Simulation summary

compound  space group  method  result
orthorhombic CrRbH2O  Ama2  r2SCAN meta-GGA  net spin moment 0.00 μB per atom
rhombohedral CoTl3F6  R-3m  r2SCAN+U  formation energy -2.05 eV atom⁻¹
CsReON2  Pbcm  r2SCAN meta-GGA  volumetric mass density 5.78 g/cc; atomisation energy per atom 4.98 eV atom⁻¹
monoclinic B11C58N11  Pm  r2SCAN+rVV10  calculated ΔE (lowest direct gap − fundamental gap, free-standing 1L) 0.00 eV; depth of the highest occupied state below the vacuum level in an isolated layer 4.18 eV; vacuum-level shift from one side of a freestanding layer to the other 0.00 eV; calculated band gap increase from bulk to freestanding monolayer 0.05 eV; net magnetic moment per unit area of a freestanding monolayer 0 μB per nm²
BeSiO3  Aem2  r2SCAN0  cell volume per atom 10.3 A^3/atom
rhombohedral Mn2Na3K2I9  R3  r2SCAN meta-GGA  volumetric mass density 3.19 g/cc; decomposition energy ΔEd (compound minus competing phases) 57 meV per atom; atomisation energy per atom 2.66 eV atom⁻¹
monoclinic GeSiH6Br2  Cm  r2SCAN+D4  calculated minimum direct band gap 4.96 eV
hexagonal Os3GdB  P63/mmc  r2SCAN meta-GGA  bulk modulus B 229 GPa
half-Heusler CaLiAs  F-43m  r2SCAN+rVV10  cell volume per atom 24.3 A^3/atom
rhombohedral TlRb2Sb3  R3m  HSEsol  calculated minimum direct band gap 0.99 eV; volumetric mass density 5.74 g/cc
rhombohedral MnK2S6  R-3  r2SCAN meta-GGA  calculated minimum direct band gap 0.96 eV
LiBeB3N4  Cm  r2SCANh  cell volume per atom 9.7 A^3/atom